Simulation summary

At the r²SCAN level, rhombohedral ZnSnAsP [R3m] shows a formation energy of -0.23 eV per atom.

At the r²SCAN level, orthorhombic La3BiO7 [Cmcm] shows a formation energy of -2.93 eV per atom.

At the r²SCAN level, triclinic Sr2Ru3O10 [P-1] shows a formation energy of -1.64 eV per atom.

According to r²SCAN+U, tavorite lithium iron sulfate fluoride [P-1] has a formation energy of -2.02 eV per atom.

As measured, Zn2TiO4 (spinel, Fd-3m) has a formation enthalpy of -1652.1 kJ/mol (298.15 K). According to r²SCAN, Zn2TiO4 [Imma] has a formation energy of -2.34 eV per atom.

According to r²SCAN, hexagonal YbIn2 [P6_3/mmc] has a formation energy of -0.58 eV per atom.

According to r²SCAN, orthorhombic NaCdVO4 [Cmcm] has a formation energy of -2.20 eV per atom.

According to r²SCAN, monoclinic Lu11Y5O24 [C2] has a formation energy of -3.86 eV per atom.

According to r²SCAN, monoclinic K4Be3O5 [C2/c] has a formation energy of -2.20 eV per atom.

At the r²SCAN level, monoclinic neodymium orthoantimonate (NdSbO4) [P2_1/c] shows a formation energy of -2.55 eV per atom.

At the r²SCAN level, LiScSi2O6 clinopyroxene [C2/c] shows a formation energy of -3.17 eV per atom.

According to r²SCAN, tetragonal Ca2TiO4 [I4/mmm] has a formation energy of -3.34 eV per atom.

At the r²SCAN level, trigonal Na2PtC2 [P-3m1] shows a formation energy of -0.14 eV per atom.

According to r²SCAN+U, tetragonal LaMoO4 [P4/nbm] has a formation energy of -2.84 eV per atom.

According to r²SCAN+U+rVV10, saltonseaite (K3NaMnCl6) has a formation energy of -2.08 eV per atom.

At the r²SCAN level, La4MnOSe6 [P63mc] shows a formation energy of -2.33 eV per atom.

According to r²SCAN, layered perovskite NaYTiO4 [Pbcm] has a formation energy of -3.26 eV per atom.

According to r²SCAN, hexagonal BaYZn3GaO7 [P6_3mc] has a formation energy of -2.41 eV per atom.

According to r²SCAN+rVV10, tetragonal Cd2TeSe [P-4m2] has a formation energy of -0.61 eV per atom.

According to r²SCAN+U, tetragonal SrLaFeO4 [I4mm] has a formation energy of -2.92 eV per atom.

According to r²SCAN, CsIn3F10 [Pmma] has a formation energy of -2.88 eV per atom.

According to r²SCAN, cubic Ca4Ru6O19 [I23] has a formation energy of -1.72 eV per atom.

At the r²SCAN level, trigonal InGaSiF6 [P3m1] shows a formation energy of -2.68 eV per atom.

At the r²SCAN level, rhombohedral KLaO2 [R-3m] shows a formation energy of -2.87 eV per atom.